First-principles data

At the DFT-r2SCAN level, Ca4Ag2Au intermetallic (space group R-3m) shows a volume of 27.8 Å³/atom. According to r²SCAN+rVV10, Y2ScIn3Te6 (space group C2/m) has a volume of 32.2 Å³/atom. At the r²SCAN+rVV10 level, the yttrium bismuth telluride Y5BiTe4 (space group Immm) shows a volume of 29.4 Å³/atom. According to r²SCAN+rVV10, Ag2PbGeSe4 (space group I222) has a volume of 24.8 Å³/atom.